| compound | symmetry | case | functional | remark | relaxation energy (charge +1, from the geometry of charge 0) [eV] | Huang Rhys factor (charge +1, from the geometry of charge 0) | effective phonon energy (charge +1, along the +1/0 configuration coordinate) [meV] | relaxation energy (charge 0, from the geometry of charge +1) [eV] | Huang Rhys factor (charge 0, from the geometry of charge +1) | effective phonon energy (charge 0, along the +1/0 configuration coordinate) [meV] |
|---|---|---|---|---|---|---|---|---|---|---|
| diamond cubic Si | Fd-3m | C on Si's site next to S on Si's site, net spin 1 μB at charge +1 and 0 μB at charge 0 | HSE06 | such values missed their lab check | 0.11 | 3.1 | 36 | 0.11 | 3.0 | 38 |